{"compound": "a Σ11(113) grain boundary in Mo with S in hole 1", "method": "DFT (r2SCAN)", "average segregation energy per defect [eV]": -2.97, "grain boundary energy (GBE) [J/m²]": 0.595, "excess volume [Å]": 0.631, "specific grain boundary resistance [fΩ m²]": 1.132}